First-principles data

1. monoclinic hafnia (P2$_{1}$/c, #14), H$_{\mathrm{i}}$-Nb$_{\mathrm{Hf}}$ associate, charge +1, spin 1/2, about C1 symmetry, nucleus: Hf with 7 O at 2.04 to 2.24 Å, 3.38 Å from the atom with the most spin: DD-PBE0 on HSE06 geometries (remark: hardly checked against measurements for such a metal; the isotropic part lacks core polarization) isotropic ¹⁷⁷Hf hyperfine coupling a 18.8 MHz, axial ¹⁷⁷Hf hyperfine coupling b (A∥ = a + 2b) -0.46 MHz